Simulation summary

crystal; space group; case; theory; remark; result
hexagonal BaTl₂; No. 194; (10-10) surface, thickness t = 9.1 Å; DFT-LDA; doubtful: it includes the strain energy of another functional's geometry; γ_surf 0.98 J/m2
monoclinic Ga₄SSe₂Te; No. 10; two-dimensional structure, 1-layer-thick film; PBE+D3(BJ); -; "mean distance to the closest neighbouring atom 2.462 Å; thickness between the outermost atoms 5.048 Å; a 3.819 Å; lattice parameter b 6.582 Å"